{"compound": "hexagonal yttrium indate", "space_group": "P6₃cm, hexagonal", "method": "PBEsol", "energy of formation [eV per atom]": -2.65}